First-principles data

[DFT (PBEsol)] Si(001)-2x1 with a chemisorbed H layer, band of the Ge-H stretch of GeH2 bonded to two Si (the higher in wavenumber of 2 such; one mode per cell) at the reacting site before the step H* + H* → H2(g) (with one atom from each of two neighbouring top atoms that aren't dimerised (SiH-H and GeH-H); each site atom also has an outer H), 2.4 nm² supercell (remark: not checked against measurements): per-cell infrared absorption intensity for light polarized normal to the surface = 9.3 km/mol